compound & method & remark & result \\
\hline
a-Ag0.05Si0.23Sb0.21Te0.51 & r2SCAN+rVV10 & a learned potential made the glass; this method failed its lab check; its conductivities tend to be low & thermal conductivity at 600 K from Allen-Feldman theory 0.128 W/(m·K) \\
a-Sn0.38Ga0.31Zn0.23In0.08O1.575 & r2SCAN with HSE06's shift & a learned potential made the glass & refractive index n at λ = 633 nm 2.024 \\